First-principles data

## a 5-atom Rh cluster on bare TiN(111), ending in Ti, lowest form found, unreacted with the surface
r2SCAN+rVV10 results
remark: this method missed its lab check; a larger cell may hold a lower, longer shape; the slab's magnetism may be an artefact
formation energy per atom relative to the bulk metal: -0.62 eV
E_bind per atom, free-atom reference (positive = stable): 6.40 eV
fragmentation energy into adsorbed clusters of 3 and 2 atoms: 0.48 eV